First-principles data

Compound, Theory, Remark, Result
a-Ge24As37Se39, r²SCAN+rVV10, a learned potential made the glass, mass density 4.568 g/cm³; Young's modulus 24.1 GPa; mean coordination number (MCN) 2.86; average bond length d_avg 2.441 angstrom; ΔE_form -0.0573 eV per atom
a-Ge16Sb19Te22Se43, r²SCAN with HSE06's shift, "a learned potential made the glass; this method failed a lab check: Tauc gap, between like materials", calculated optical gap E_opt from Tauc extrapolation 1.17 eV
a-Sb52Te33S15, r²SCAN with HSE06's shift, "a learned potential made the glass; this method failed a lab check: Tauc gap, between like materials", calculated optical gap E_opt from Tauc extrapolation 0.569 eV
amorphous Hf94Zr6 oxide, r2SCAN, a learned potential made the glass, low-frequency dielectric constant 19.7